Simulation summary

[r2SCAN+rVV10] pseudomorphic Ag on bare cubic TaN(100), 3 monolayers (remark: includes a change of the substrate itself; a soft, vacancy-free slab, unlike the real crystal): Bader charge per atom in the first layer = -0.18 e